HISS run on Ca1 F2 [No. 225], V_{Ca}, overall spin moment 0 μB when the defect charge is 0, 1 μB when it is -1 (remark: this method missed its lab check) finished: acceptor ionization energy (0/-) = 2.35 eV, (0/-) thermodynamic transition level below the conduction band edge = 8.24 eV
DD-PBE0 on HSE06 geometries run on wurtzite GaN [P63mc], Au on Ga's site, charge 0, spin 1, about Cs symmetry, nucleus: Ga with 4 N at 1.94 to 1.95 Å, 3.23 Å from the atom with the most spin (remark: the ground state is unsure) finished: e²qQ/h for ⁶⁹Ga = 6.67 MHz, integrated spin magnetization in the atom's Voronoi volume = 0.002 electrons
rev-vdW-DF2//r²SCAN+rVV10 run on atomic N adsorbed on bare Ge(111), with adatoms and rest atoms (2×2), coverage 0.60 per nm² (remark: the same calculation in r2SCAN+rVV10 missed its lab check; a bond of the surface opens) finished: adsorbate binding energy E_b (more negative = stronger binding) = -3.92 eV, ΔE_ads relative to ½ N2(g) = 1.24 eV
r2SCAN meta-GGA run on a-In-Ga-O (cation ratio In:Ga = 1:5), O atom (bonded to 1 In and 3 Ga; 3.59 Å from the defect) at an O vacancy (charge +2; the missing O was bonded to 2 In and 2 Ga; nearest metals Ga at 1.7 Å, Ga at 2.2 Å, In at 2.5 Å, In at 2.9 Å and Ga at 3.1 Å) (remark: such values missed their lab check; a learned potential made the glass; includes a lasting rearrangement of the glass) finished: C_Q(¹⁷O) = 4.21 MHz, asymmetry parameter η of the electric field gradient tensor = 0.23
r²SCAN+rVV10 run on single In adatom at a close-packed step of Al(100) finished: adatom energy at the step bottom relative to the terrace = -0.215 eV
rev-vdW-DF2 run on Al(CH3)3Cl* dissociating to Al(CH3)2Cl* + CH3* on Al/Cu-terminated η2 CuAl(001) in the b < c < a axis convention (remark: further bonds break past the saddle) finished: breaking Al-C bond distance at the TS = 2.83 Å, imaginary frequency of the transition state (magnitude, rigid slab) = 113 1/cm, net Bader charge of the adsorbate at the transition state = -1.24 e, ΔE_ZPE‡ for the forward reaction = -0.01 eV
RPBE//rev-vdW-DF2 run on Ti(C6H6)2 adsorbed on Si-terminated C54-TiSi2(111) precovered with 8.8 Cl per nm², 1.82 nm² cell (remark: the same calculation in rev-vdW-DF2 missed its lab check on clean surfaces; the surface itself rearranges; an adsorbed state may be short-lived; the layer has a lower arrangement that the search missed; may include a further rebuilding of the surface; it binds differently on the clean surface) finished: ΔΔE_ads vs. clean surface (positive = weaker binding) = -0.37 eV
r²SCAN-D4/SMD//B3LYP-D4 with no outer waters run on complexation equilibrium [Fe(CN)(H2O)5]²⁺ + CN⁻ ⇌ [Fe(CN)2(H2O)4]⁺ + H2O in water, ligand, in any protonation state: cyanide (remark: the same calculation in ωB97M-V/SMD missed its lab check; the method's mean absolute error on like measurements is 10.1 log units) finished: binding constant expressed as log10 K at 25 °C = 14.9